formula, space group, system, functional, remark, result
baddeleyite (zirconia), -, "Ru atom occupying a Zr lattice site, charge -1, spin 1/2, about C1 symmetry, nucleus: Zr with 7 O at 2.05 to 2.27 Å, 3.17 Å from the atom with the most spin", PBEsol on HSE06 geometries, not checked against measurements, ⁹¹Zr quadrupole coupling constant CQ -20.2 MHz
HZO, Pc, "W–vacancy complex (W_{Hf}–v_{Hf}), polar orthorhombic phase, Hf and Zr in alternate (001) planes, charge -1, spin 1/2, about C1 symmetry, nucleus: Zr with 7 O at 2.03 to 2.30 Å, 4.17 Å from the atom with the most spin", PBEsol on HSE06 geometries, this charge is never the stable one, ⁹¹Zr quadrupole coupling constant CQ 23.1 MHz; local spin population from Voronoi analysis 0.009 electrons
m-hafnium oxide, -, "Zr–N complex (Zr_{Hf}–N_{i}), charge +2, spin 1/2, about C1 symmetry, nucleus: Zr with 7 O at 2.07 to 2.29 Å and 1 N at 2.40 Å, part of the defect, 2.4 Å from the atom with the most spin", r2SCAN on HSE06 geometries, -, ⁹¹Zr quadrupole coupling constant CQ -17.7 MHz; local spin population from Voronoi analysis -0.008 electrons
ZrSiO4, I41/amd, "vacancy of O next to interstitial H, charge -2, spin 1/2, about C1 symmetry, nucleus: Zr with 1 H at 1.87 Å and 6 O at 2.23 to 2.66 Å, with the most spin", r2SCAN on HSE06 geometries, not checked against measurements, ⁹¹Zr quadrupole coupling constant CQ -22.4 MHz